First-principles data

ordered Hf0.25Zr0.75O2 in Pmm2 by HSE06@PBE → calculated energy band gap 6.16 eV
Na4AgF3Br2 in Immm, uniaxial [010] strain of -2% by PBEsol → calculated energy band gap 1.56 eV
Al2PAs in R3m, -0.5% uniaxial strain along [1-100] by GW (G0W0 from PBE) → calculated energy band gap 2.00 eV
SnGeSi6 in P-42m by PBE (remark: doubtful: the gap is so narrow that the bands may be crossed or inverted) → calculated energy band gap 0.14 eV
Ga3Al2BN6 in P3m1 by HSE06@PBE → calculated energy band gap 3.98 eV
Li8HfO6 in R-3 by HSE06 → calculated energy band gap 7.19 eV
Al4SbPAs2 in Pm, +1.5% [001] uniaxial strain, lateral dimensions fixed by HSE06@PBE → calculated energy band gap 1.21 eV
ordered HgS0.5Se0.5 in R-3m, with the lattice vectors of Cd2SSe by PBEsol → calculated energy band gap 0.00 eV
ordered Sn0.4Ge0.6 in Cm, under biaxial strain of +2.25% in the (001) plane, other dimensions fixed by PBEsol → calculated energy band gap 0.00 eV
Hf3Si3N8 in C2, under 20 GPa pressure by HSE06@PBE → calculated energy band gap 2.89 eV
ordered In0.25Al0.75N in Cm, uniaxial [001] strain of +0.5% by HSE06@PBE → calculated energy band gap 3.46 eV
HfZrTiN3 in I4mm, under biaxial strain of +2.25% in the (100) plane, other dimensions fixed by PBEsol → calculated energy band gap 0.00 eV
ZrCo6Ge6 in P6/mmm, +1.6% biaxial strain in the (11-20) plane by WC → calculated energy band gap 0.00 eV
KRuMnAs2 in I-4m2 by PBE → calculated energy band gap 0.00 eV
beta-tin-type indium(III) antimonide, (001) biaxial strain, ε = +0.8% by PBE → calculated energy band gap 0.00 eV [experiment: unstrained InSb (zincblende, F-43m): band gap = 0.18 eV (298 K)]
fluorite-type chromium dihydride, with the lattice vectors of VH2 by r2SCAN → calculated energy band gap 0.00 eV